Crystal & Case & Theory & Remark & Result \\
\hline
bond-breaking attack by aqueous HF, with HCl present, on the Si–O bond of the low-k SiOCH model cluster Si(CH₃)₂(OH)–OSi(OH)₃ & 1 M pre-complexed etchant, +3 explicit H2O, associative route & ωB97M-V/SMD//B3LYP-D4 & this method missed its lab check & in vacuo electronic energy contribution to the free energy of activation at 25 °C -41.5 kJ/mol; implicit solvation term in ΔG‡ (25 °C) 29.1 kJ/mol; zero-point vibrational energy (ZPVE) contribution to the Gibbs energy of activation at 25 °C 8.3 kJ/mol; ΔH_therm contribution to ΔG‡(25 °C) -0.7 kJ/mol; entropic contribution (−TΔS‡) to the Gibbs free energy of activation at 25 °C 58.3 kJ/mol \\
the aqueous cleavage of the Si-Si bond of Si(SiH3)F2-SiH3 (a cluster model of silicon) by F⁻ & no further explicit waters, etchant at 1 mol/L, associative path & ωB97M-V/SMD//B3LYP-D4 & this method missed its lab check; rough, as its top isn't a saddle; with so few waters the barrier may be far off & in vacuo electronic energy contribution to the free energy of activation at 25 °C 94.8 kJ/mol; implicit solvation term in ΔG‡ (25 °C) -18.1 kJ/mol; zero-point vibrational energy (ZPVE) contribution to the Gibbs energy of activation at 25 °C -6.9 kJ/mol; ΔH_therm contribution to ΔG‡(25 °C) 1.0 kJ/mol; entropic contribution (−TΔS‡) to the Gibbs free energy of activation at 25 °C -4.8 kJ/mol \\
F⁻ attack on the Si-Si bond of SiH₂-SiH₂ in the ring SiH₂(SiH₂)₅ in aqueous solution (amorphous-silicon cluster model) & microsolvated by 3 extra waters, 1 mol/L etchant, associative route & ωB97M-V/SMD//B3LYP-D4 & this method missed its lab check & in vacuo electronic energy contribution to the free energy of activation at 25 °C -50.0 kJ/mol; implicit solvation term in ΔG‡ (25 °C) 84.8 kJ/mol; zero-point vibrational energy (ZPVE) contribution to the Gibbs energy of activation at 25 °C -1.6 kJ/mol; ΔH_therm contribution to ΔG‡(25 °C) -2.5 kJ/mol; entropic contribution (−TΔS‡) to the Gibbs free energy of activation at 25 °C 61.7 kJ/mol \\
the aqueous cleavage of the Si-Ge bond of SiH2(GeH3)-GeH3 (a cluster model of SiGe) by HF2⁻ & 2 further explicit waters, etchant at 1 mol/L, associative path & ωB97M-V/SMD//B3LYP-D4 & this method missed its lab check; ωB97M-V's barriers for Ge and SiGe are far above those from measured etch rates & in vacuo electronic energy contribution to the free energy of activation at 25 °C -0.7 kJ/mol; implicit solvation term in ΔG‡ (25 °C) 43.4 kJ/mol; zero-point vibrational energy (ZPVE) contribution to the Gibbs energy of activation at 25 °C -6.7 kJ/mol; ΔH_therm contribution to ΔG‡(25 °C) 3.4 kJ/mol; entropic contribution (−TΔS‡) to the Gibbs free energy of activation at 25 °C 40.8 kJ/mol \\
aqueous H₂O₂/NH₃ oxidation of the Si-H bond, with Si(OSiH₃)(SiH₃)₂-H as a cluster model of the native oxide of silicon & extra explicit H2O: 3, etchant: 1 M and preassociated, oxidation: multistep & ωB97M-V/SMD//B3LYP-D4 & this method missed its lab check; probably too high, as this functional overestimates saddles with a long O-O bond & in vacuo electronic energy contribution to the free energy of activation at 25 °C 32.2 kJ/mol; implicit solvation term in ΔG‡ (25 °C) -11.2 kJ/mol; zero-point vibrational energy (ZPVE) contribution to the Gibbs energy of activation at 25 °C 3.8 kJ/mol; ΔH_therm contribution to ΔG‡(25 °C) -0.5 kJ/mol; entropic contribution (−TΔS‡) to the Gibbs free energy of activation at 25 °C 58.2 kJ/mol \\
GeF₃-NH₂ + H2O reaction (aq, Ge–N cleavage, cluster model of oxidized Ge nitride surface) & associative reaction in pure water with 3 more waters included explicitly & ωB97M-V/SMD//B3LYP-D4 & this method missed its lab check & in vacuo electronic energy contribution to the free energy of activation at 25 °C 95.9 kJ/mol; implicit solvation term in ΔG‡ (25 °C) -7.9 kJ/mol; zero-point vibrational energy (ZPVE) contribution to the Gibbs energy of activation at 25 °C -8.9 kJ/mol; ΔH_therm contribution to ΔG‡(25 °C) -1.5 kJ/mol; entropic contribution (−TΔS‡) to the Gibbs free energy of activation at 25 °C 2.0 kJ/mol \\
the aqueous cleavage of the Si-N bond of SiF3-NHCH3 (a cluster model of SiCN) by H3PO4 & 3 further explicit waters, etchant at 1 mol/L, associative path & ωB97M-V/SMD//B3LYP-D4 & this method missed its lab check; ωB97M-V's Si-N barriers are far below those from measured etch rates & in vacuo electronic energy contribution to the free energy of activation at 25 °C 78.5 kJ/mol; implicit solvation term in ΔG‡ (25 °C) 9.8 kJ/mol; zero-point vibrational energy (ZPVE) contribution to the Gibbs energy of activation at 25 °C -16.1 kJ/mol; ΔH_therm contribution to ΔG‡(25 °C) 3.6 kJ/mol; entropic contribution (−TΔS‡) to the Gibbs free energy of activation at 25 °C -11.3 kJ/mol \\
Al-N bond breaking by H₃PO₄(aq) in AlN modeled as an Al(OH)₂(H₂O)-NH₂ cluster & with 3 extra explicit water molecules and 1 M etchant, route where the new group first attaches to the metal & ωB97M-V/SMD//B3LYP-D4 & this method missed its lab check; the metal has fewer neighbors than in many solids, so may react far more easily than its film; the metal may hold too few waters; ωB97M-V's barriers on metals are below measured ones & in vacuo electronic energy contribution to the free energy of activation at 25 °C 41.9 kJ/mol; implicit solvation term in ΔG‡ (25 °C) 21.7 kJ/mol; zero-point vibrational energy (ZPVE) contribution to the Gibbs energy of activation at 25 °C -14.8 kJ/mol; ΔH_therm contribution to ΔG‡(25 °C) 1.8 kJ/mol; entropic contribution (−TΔS‡) to the Gibbs free energy of activation at 25 °C -7.2 kJ/mol \\
acid hydrolysis of the Si–N bond in the silicon nitride cluster model SiF₃-N(SiH₃)₂ by H₃O⁺ in aqueous solution & microsolvated by 6 extra waters, 1 mol/L etchant, associative route & ωB97M-V/SMD//B3LYP-D4 & this method missed its lab check; probably too high, as the hydronium must stay beside the bond; ωB97M-V's Si-N barriers are far below those from measured etch rates & in vacuo electronic energy contribution to the free energy of activation at 25 °C -14.8 kJ/mol; implicit solvation term in ΔG‡ (25 °C) -9.0 kJ/mol; zero-point vibrational energy (ZPVE) contribution to the Gibbs energy of activation at 25 °C 7.5 kJ/mol; ΔH_therm contribution to ΔG‡(25 °C) 0.0 kJ/mol; entropic contribution (−TΔS‡) to the Gibbs free energy of activation at 25 °C 54.3 kJ/mol \\
aqueous cleavage of the Si-Si bond of SiH-Si at a corner of a ten-atom cage cut from silicon and capped with H, as on a (111) face (a cluster model of silicon) by HF with H3O⁺ & reactants plus 3 explicit H2O, preformed etchant complex conc. 1 M, direct non-adduct route & ωB97M-V/SMD//B3LYP-D4 & this method missed its lab check & in vacuo electronic energy contribution to the free energy of activation at 25 °C 172.6 kJ/mol; implicit solvation term in ΔG‡ (25 °C) -76.0 kJ/mol; zero-point vibrational energy (ZPVE) contribution to the Gibbs energy of activation at 25 °C 4.4 kJ/mol; ΔH_therm contribution to ΔG‡(25 °C) 2.0 kJ/mol; entropic contribution (−TΔS‡) to the Gibbs free energy of activation at 25 °C 50.7 kJ/mol \\
the aqueous cleavage of the Si-O bond of Si(NH2)(OH)2-OSiH3 (a cluster model of silicon oxynitride) by HO2⁻ (keeping its O-O bond) & 3 further explicit waters, etchant at 1 mol/L, associative path & ωB97M-V/SMD//B3LYP-D4 & this method missed its lab check & in vacuo electronic energy contribution to the free energy of activation at 25 °C 74.0 kJ/mol; implicit solvation term in ΔG‡ (25 °C) -26.6 kJ/mol; zero-point vibrational energy (ZPVE) contribution to the Gibbs energy of activation at 25 °C -6.1 kJ/mol; ΔH_therm contribution to ΔG‡(25 °C) -2.8 kJ/mol; entropic contribution (−TΔS‡) to the Gibbs free energy of activation at 25 °C 6.3 kJ/mol \\
the aqueous cleavage of the Si-Si bond of SiH-Si under the dimer of a nine-atom cage cut from Si(100) and capped with H (a cluster model of silicon) by HF2⁻ & 3 further explicit waters, etchant at 1 mol/L, associative path & ωB97M-V/SMD//B3LYP-D4 & this method missed its lab check & in vacuo electronic energy contribution to the free energy of activation at 25 °C -41.1 kJ/mol; implicit solvation term in ΔG‡ (25 °C) 91.3 kJ/mol; zero-point vibrational energy (ZPVE) contribution to the Gibbs energy of activation at 25 °C 3.1 kJ/mol; ΔH_therm contribution to ΔG‡(25 °C) 4.9 kJ/mol; entropic contribution (−TΔS‡) to the Gibbs free energy of activation at 25 °C 45.1 kJ/mol \\
the aqueous cleavage of the Si-N bond of Si(OH)3-N(SiH3)2 (a cluster model of silicon nitride) by water (helped by acetic acid) & 3 further explicit waters, etchant at 1 mol/L, associative path & ωB97M-V/SMD//B3LYP-D4 & this method missed its lab check; ωB97M-V's Si-N barriers are far below those from measured etch rates & in vacuo electronic energy contribution to the free energy of activation at 25 °C -9.4 kJ/mol; implicit solvation term in ΔG‡ (25 °C) 14.2 kJ/mol; zero-point vibrational energy (ZPVE) contribution to the Gibbs energy of activation at 25 °C 11.2 kJ/mol; ΔH_therm contribution to ΔG‡(25 °C) -3.6 kJ/mol; entropic contribution (−TΔS‡) to the Gibbs free energy of activation at 25 °C 64.5 kJ/mol \\
OH⁻-mediated Si–Si scission of SiH₃-SiH₃ (a cluster representing silicon) in aqueous medium & microsolvated by 6 extra waters, 1 mol/L etchant, associative route & ωB97M-V/SMD//B3LYP-D4 & this method missed its lab check & in vacuo electronic energy contribution to the free energy of activation at 25 °C -7.8 kJ/mol; implicit solvation term in ΔG‡ (25 °C) 5.4 kJ/mol; zero-point vibrational energy (ZPVE) contribution to the Gibbs energy of activation at 25 °C 6.1 kJ/mol; ΔH_therm contribution to ΔG‡(25 °C) 1.7 kJ/mol; entropic contribution (−TΔS‡) to the Gibbs free energy of activation at 25 °C 42.7 kJ/mol \\
aqueous cleavage of the Sn-O bond of Sn(OH)3-OSn(OH)2CH3 (a cluster model of a tin-oxo resist) by acid hydrolysis with H3O⁺ & 3 additional explicit water molecules, 1 M etchant, hydrolysis & ωB97M-V/SMD//B3LYP-D4 & this method missed its lab check; the metal has fewer neighbors than in many solids, so may react far more easily than its film; the metal may hold too few waters; ωB97M-V's barriers on metals are below measured ones; forms with a further bridge, which can be much lower, were left out & in vacuo electronic energy contribution to the free energy of activation at 25 °C -41.1 kJ/mol; implicit solvation term in ΔG‡ (25 °C) 72.0 kJ/mol; zero-point vibrational energy (ZPVE) contribution to the Gibbs energy of activation at 25 °C 0.2 kJ/mol; ΔH_therm contribution to ΔG‡(25 °C) -4.4 kJ/mol; entropic contribution (−TΔS‡) to the Gibbs free energy of activation at 25 °C 8.3 kJ/mol \\
the aqueous cleavage of the Sn-O bond of Sn(OH)3-OSn(OH)3 (a cluster model of SnO2) by H3PO4 & 6 further explicit waters, etchant at 1 mol/L, a path on which the metal first binds the new group & ωB97M-V/SMD//B3LYP-D4 & this method missed its lab check; the metal has fewer neighbors than in many solids, so may react far more easily than its film; the metal may hold too few waters; ωB97M-V's barriers on metals are below measured ones; forms with a further bridge, which can be much lower, were left out & in vacuo electronic energy contribution to the free energy of activation at 25 °C 77.9 kJ/mol; implicit solvation term in ΔG‡ (25 °C) -1.7 kJ/mol; zero-point vibrational energy (ZPVE) contribution to the Gibbs energy of activation at 25 °C -7.7 kJ/mol; ΔH_therm contribution to ΔG‡(25 °C) 1.8 kJ/mol; entropic contribution (−TΔS‡) to the Gibbs free energy of activation at 25 °C -5.6 kJ/mol \\
water attack on SiH(SiH₃)₂-H (a cluster analogue of silicon) with Si–H bond rupture in aqueous media & associative reaction in pure water with 6 more waters included explicitly & ωB97M-V/SMD//B3LYP-D4 & this method missed its lab check & in vacuo electronic energy contribution to the free energy of activation at 25 °C 93.5 kJ/mol; implicit solvation term in ΔG‡ (25 °C) -12.9 kJ/mol; zero-point vibrational energy (ZPVE) contribution to the Gibbs energy of activation at 25 °C -11.1 kJ/mol; ΔH_therm contribution to ΔG‡(25 °C) -2.1 kJ/mol; entropic contribution (−TΔS‡) to the Gibbs free energy of activation at 25 °C 48.4 kJ/mol \\
the aqueous cleavage of the Ge-Si bond of Ge(SiH3)(OH)2-SiH3 (a cluster model of SiGe) by water & 4 further explicit waters, in pure water, associative path & ωB97M-V/SMD//B3LYP-D4 & this method missed its lab check; ωB97M-V's barriers for Ge and SiGe are far above those from measured etch rates & in vacuo electronic energy contribution to the free energy of activation at 25 °C 110.7 kJ/mol; implicit solvation term in ΔG‡ (25 °C) 2.0 kJ/mol; zero-point vibrational energy (ZPVE) contribution to the Gibbs energy of activation at 25 °C -9.5 kJ/mol; ΔH_therm contribution to ΔG‡(25 °C) -4.5 kJ/mol; entropic contribution (−TΔS‡) to the Gibbs free energy of activation at 25 °C 58.6 kJ/mol \\
Si–Si bond oxidation by ClO⁻ in water at a Si(OH)₂-Si edge site of the H-capped Si10 cage cluster modeling Si(100) & one-step oxidation, [etchant] = 1 M, 3 extra explicit H2O & ωB97M-V/SMD//B3LYP-D4 & this method missed its lab check; only the oxidant's O transfer was searched, and its Cl transfer may be much faster & in vacuo electronic energy contribution to the free energy of activation at 25 °C -133.4 kJ/mol; implicit solvation term in ΔG‡ (25 °C) 88.7 kJ/mol; zero-point vibrational energy (ZPVE) contribution to the Gibbs energy of activation at 25 °C 13.3 kJ/mol; ΔH_therm contribution to ΔG‡(25 °C) -3.4 kJ/mol; entropic contribution (−TΔS‡) to the Gibbs free energy of activation at 25 °C 66.8 kJ/mol \\
wet-etch step in which aqueous F⁻ breaks the Sn-N bond of Sn(OH)₃-NHSn(OH)₃ (a surface cluster model of surface-oxidized tin nitride) & with 3 extra explicit water molecules and 1 M etchant, route where the new group first attaches to the metal & ωB97M-V/SMD//B3LYP-D4 & this method missed its lab check; the metal has fewer neighbors than in many solids, so may react far more easily than its film; the metal may hold too few waters; ωB97M-V's barriers on metals are below measured ones; forms with a further bridge, which can be much lower, were left out & in vacuo electronic energy contribution to the free energy of activation at 25 °C 56.1 kJ/mol; implicit solvation term in ΔG‡ (25 °C) 10.2 kJ/mol; zero-point vibrational energy (ZPVE) contribution to the Gibbs energy of activation at 25 °C -1.7 kJ/mol; entropic contribution (−TΔS‡) to the Gibbs free energy of activation at 25 °C 1.9 kJ/mol \\
the aqueous cleavage of the Ga-O bond of GaF2(H2O)-OGa(OH)2(H2O) (a cluster model of Ga2O3) by HF with H3O⁺ & 3 further explicit waters, etchant at 1 mol/L, its parts already together, a path on which the metal first binds the new group & ωB97M-V/SMD//B3LYP-D4 & this method missed its lab check; the metal has fewer neighbors than in many solids, so may react far more easily than its film; the metal may hold too few waters; ωB97M-V's barriers on metals are below measured ones; forms with a further bridge, which can be much lower, were left out & in vacuo electronic energy contribution to the free energy of activation at 25 °C 115.4 kJ/mol; implicit solvation term in ΔG‡ (25 °C) -55.2 kJ/mol; zero-point vibrational energy (ZPVE) contribution to the Gibbs energy of activation at 25 °C -10.2 kJ/mol; ΔH_therm contribution to ΔG‡(25 °C) 0.7 kJ/mol; entropic contribution (−TΔS‡) to the Gibbs free energy of activation at 25 °C -2.8 kJ/mol \\
Mo-O bond-breaking step in wet etching of MoO₃ (modeled by the MoO₂(OH)-OMoO₂OH cluster) by liquid water & hydrolysis in pure water, 3 additional explicit water molecules & ωB97M-V/SMD//B3LYP-D4 & this method missed its lab check; the metal has fewer neighbors than in many solids, so may react far more easily than its film; the metal may hold too few waters; ωB97M-V's barriers on metals are below measured ones; forms with a further bridge, which can be much lower, were left out & in vacuo electronic energy contribution to the free energy of activation at 25 °C -14.2 kJ/mol; implicit solvation term in ΔG‡ (25 °C) 57.9 kJ/mol; zero-point vibrational energy (ZPVE) contribution to the Gibbs energy of activation at 25 °C -9.2 kJ/mol; ΔH_therm contribution to ΔG‡(25 °C) -2.9 kJ/mol; entropic contribution (−TΔS‡) to the Gibbs free energy of activation at 25 °C 3.7 kJ/mol \\
Si–N scission of a water-solvated silicon nitride cluster (Si(NH₂)₂F-N(SiH₃)₂) by H₃PO₄ in combination with the H₃O⁺ cation & 1 M pre-complexed etchant, +3 explicit H2O, associative route & ωB97M-V/SMD//B3LYP-D4 & this method missed its lab check; probably overstates the barrier, as another protonated group would leave first; ωB97M-V's Si-N barriers are far below those from measured etch rates & in vacuo electronic energy contribution to the free energy of activation at 25 °C 90.5 kJ/mol; implicit solvation term in ΔG‡ (25 °C) -55.3 kJ/mol; zero-point vibrational energy (ZPVE) contribution to the Gibbs energy of activation at 25 °C -8.4 kJ/mol; ΔH_therm contribution to ΔG‡(25 °C) -5.3 kJ/mol; entropic contribution (−TΔS‡) to the Gibbs free energy of activation at 25 °C 11.0 kJ/mol \\
F⁻/NH₄⁺ etching of the Si-H bond of the SiH(GeH₃)₂-H cluster (model for SiGe) in water & 1 M pre-complexed etchant, +3 explicit H2O, associative route & ωB97M-V/SMD//B3LYP-D4 & this method missed its lab check & in vacuo electronic energy contribution to the free energy of activation at 25 °C -9.0 kJ/mol; implicit solvation term in ΔG‡ (25 °C) 62.9 kJ/mol; zero-point vibrational energy (ZPVE) contribution to the Gibbs energy of activation at 25 °C -4.2 kJ/mol; ΔH_therm contribution to ΔG‡(25 °C) 2.6 kJ/mol; entropic contribution (−TΔS‡) to the Gibbs free energy of activation at 25 °C 46.4 kJ/mol \\